When the gas-phase dissociative ionization e⁻ + YCl3(AsH3) → YCl3⁺ + AsH3 + 2 e⁻ is calculated with r2SCAN-D4//ωB97X-D3(BJ) (remark: not checked against measurements), the thermochemical threshold at 0 K is 11.03 eV.
We ran r2SCAN-D4//ωB97X-D3(BJ) on the gas-phase dissociative ionization e⁻ + AlH2(OtBu) → AlH2 + OtBu⁺ (rearranged) + 2 e⁻ (remark: not checked against measurements) and found that its thermochemical threshold at 0 K is 10.67 eV.
When the reaction Te(SiH3)2(g) + e⁻ → Te(SiH3)(g) + SiH3⁻(g) is calculated with ωB97M-V//ωB97X-D3(BJ) (remark: not checked against measurements), the thermochemical threshold at 0 K is 1.23 eV.
When the gas-phase dissociative ionization e⁻ + VO(OH)3 → VO(OH)2⁺ + OH + 2 e⁻ is calculated with r2SCAN-D4//ωB97X-D3(BJ) (remark: not checked against measurements), the thermochemical threshold at 0 K is 12.85 eV.
We ran B2GP-PLYP-D3(BJ)//ωB97X-D3(BJ) on the gas-phase dissociative electron attachment e⁻ + ZnEtPh → ZnPh⁻ + C2H5 (remark: not checked against measurements) and found that its thermochemical threshold at 0 K is 1.69 eV.
We ran ωB97M-V//ωB97X-D3(BJ) on the gas-phase dissociative ionization e⁻ + GeMe(OH)3 → GeMe(OH)2⁺ + OH + 2 e⁻ (remark: not checked against measurements) and found that its thermochemical threshold at 0 K is 11.44 eV.
When the gas-phase ion-pair formation e⁻ + Hf(NH2)(NMe2)3 → Hf(NMe2)3⁺ + NH2⁻ + e⁻ is calculated with B2GP-PLYP-D3(BJ)//ωB97X-D3(BJ) (remark: not checked against measurements), the thermochemical threshold at 0 K is 9.15 eV.
When dissociative ionization of gaseous LuS by electron impact to form Lu⁺ + S + 2 e⁻ is calculated with ωB97M-V//ωB97X-D3(BJ) (remark: not checked against measurements), the thermochemical threshold at 0 K is 10.26 eV.
We ran B2GP-PLYP-D3(BJ)//ωB97X-D3(BJ) on the gas-phase dissociative ionization e⁻ + ZnMe(Me-amd) → Zn(Me-amd) + CH3⁺ + 2 e⁻ (Me-amd: N,N'-dimethylacetamidinato) (remark: not checked against measurements) and found that its thermochemical threshold at 0 K is 12.86 eV.
We ran B2GP-PLYP-D3(BJ)//ωB97X-D3(BJ) on electron-impact dissociative attachment of CHFI gas forming CHI and F⁻ (remark: not checked against measurements; a ground state's spin is unsure) and found that its thermochemical threshold at 0 K is 1.50 eV.
We ran PBE0-D3(BJ)//ωB97X-D3(BJ) on the gas-phase dissociative electron attachment e⁻ + IrMeF → IrF⁻ + CH3 (remark: not checked against measurements; a ground state's spin is unsure) and found that its thermochemical threshold at 0 K is 1.13 eV.
When dissociative electron capture by gaseous SnH2(OH2) to form the SnH2⁻ anion and neutral H2O is calculated with B2GP-PLYP-D3(BJ)//ωB97X-D3(BJ) (remark: not checked against measurements), the thermochemical threshold at 0 K is -0.65 eV.